## As6MoTaW2 [Cm], neutral Ta-on-W antisite defect (Ta_W) (6-fold site), 30-atom simulation cell, with respect to the elemental phases
rev-vdW-DF2 results
remark: doubtful: it includes the strain energy of another functional's geometry
energy of formation: -0.63 eV

## (100) AlFe5Mn2 surface [I4/mmm], film 9.7 angstroms in thickness
DFT-HSE06 results
remark: doubtful: it includes the strain energy of another functional's geometry
surface formation energy: 1.35 J/m2

## (110) nickel(II) molybdate surface [Cmcm], film 14.1 angstroms in thickness
r²SCAN+rVV10 results
remark: doubtful
valence band maximum below the vacuum level: 5.68 eV

## Ti3Au5 [P4/mmm], (110) surface, 4.8 Å film
MACE-MPA-0 (machine-learned potential) results
surface formation energy: 1.00 J/m2

## C6MoSi5 [P3m1]
SCAN+rVV10 results
density of electronic states g(E) within roughly 0.4 eV on either side of the Fermi level: 0.167 states/eV per atom

## SrCuSb [P4/nmm]
DFT-r2SCAN results
lattice constant a: 4.633 angstrom
cell length c: 7.175 angstrom
density: 5.886 g/cm³
average nearest-neighbour interatomic distance: 2.899 angstrom
average nearest-neighbor distance around Sb (CN = 4): 2.757 angstrom

## Co2Ti3W [P4/mmm]
SevenNet-0 (machine-learned potential) results
elastic stiffness c44: 4.94 GPa
Poisson's ratio (Voigt–Reuss–Hill average): 0.461
vL (polycrystal): 4.739 km/s
vt (polycrystal): 1.279 km/s
Debye temperature ΘD from the average sound velocity: 179.6 K

## (110) AlRhRuTi surface [F-43m], film 6.4 angstroms in thickness
DFT-PBEsol results
work function: 4.57 eV

## (010) ordered GaAs0.5Sb0.5 surface [Pmn2_1], film 16.7 angstroms in thickness
DFT-PBEsol results
valence band maximum below the vacuum level: 4.63 eV

## Al2MoTi3 [P-3m1], neutral Ti-on-Mo antisite defect (Ti_Mo), 54-atom host supercell
rev-vdW-DF2 results
density of electronic states g(E) within roughly 0.4 eV on either side of the Fermi level: 0.683 states/eV per atom

## Hf5N5Ti [C2/m]
PET-OMAD-S (machine-learned potential) results
heat of formation: -1.78 eV per atom

## Ni3AuO [Pm-3m], Cl substituting for O, 1 in 7
DFT-PBEsol results
density of electronic states g(E) within roughly 0.4 eV on either side of the Fermi level: 1.308 states/eV per atom